DFT results

Within HSE06 (relaxed in HSE06), the interstitial O$_{2}$ molecule in InGaZnO$_{4}$ (amorphous, 270 K/ps cooling) (site bordering a void, geometry at charge 0: spin-triplet O$_{2}$, both O atoms without metal bonds) (remark: a learned potential made the glass; not checked against measurements, and a related check on crystals missed; one site in one model) is found to have an effective correlation energy U_eff of 0.69 eV.